DFT results

tetragonal Mg7MnO8 (space group P4/mmm)
functional: PBEsol+DMFT
calculated VBM–CBM gap: 3.81 eV

triclinic Fe3As2O8 (space group P-1), (001) in-plane biaxial strain of +2%, no out-of-plane cell relaxation
functional: HISS
calculated VBM–CBM gap: 3.68 eV

Pd6AuPt (space group P4/mmm)
functional: HISS+SOC
mean density of states in a window of roughly ±0.2 eV centred on EF: 0.741 states/eV per atom

Sr2ScAuO6 (space group Fm-3m)
functional: vdW-DF
remark: doubtful: it includes the strain energy of another functional's geometry
formation energy from the elements: -2.26 eV per atom

monoclinic MnIrO4 (space group P2/m), under biaxial strain of +2% in the (100) plane
functional: r2SCAN+rVV10
remark: doubtful
calculated VBM–CBM gap: 0.00 eV

hexagonal Cd3PtGa3Ge2 (space group P-62m), same cell size and shape as Mg3PtGa3Ge2
functional: r²SCAN
remark: doubtful
mean density of states in a window of roughly ±0.2 eV centred on EF: 0.327 states/eV per atom

orthorhombic Hf3B4 (space group Immm), at a pressure of 5 GPa
functional: LDA
calculated VBM–CBM gap: 0.00 eV

monoclinic Ga4In4As6BiSb (space group Pm)
functional: LDA
remark: doubtful: it includes the strain energy of another functional's geometry
formation energy from the elements: -0.14 eV per atom

monoclinic V3GaO8 (space group Cm), ferromagnetic order
functional: SCAN
calculated VBM–CBM gap: 0.00 eV

tetragonal WAs (space group P4/nmm)
functional: r2SCAN-L
volume: 16.0 Å³/atom

monoclinic SnSi6C3Ge4 (space group Cm), -0.75% [100] uniaxial strain
functional: PBEsol
mean density of states in a window of roughly ±0.4 eV centred on EF: 0.181 states/eV per atom

CoPt4Cu3 (space group I4/mmm)
functional: EAM (force field)
volume: 12.8 Å³/atom

tetragonal YbGa2Al2 (space group I4/mmm)
functional: HSE06
mean density of states in a window of roughly ±0.2 eV centred on EF: 0.193 states/eV per atom

Rb2LaYTe4 (space group P2/m)
functional: HSEsol
calculated VBM–CBM gap: 2.06 eV

orthorhombic MnPt4CoNi3 (space group Imm2)
functional: PBEsol
volume: 12.9 Å³/atom

orthorhombic HfTa2C (space group Cmmm), Cmmm atomic arrangement with 67% mixed pairs
functional: PBEsol
mean density of states in a window of roughly ±0.4 eV centred on EF: 0.494 states/eV per atom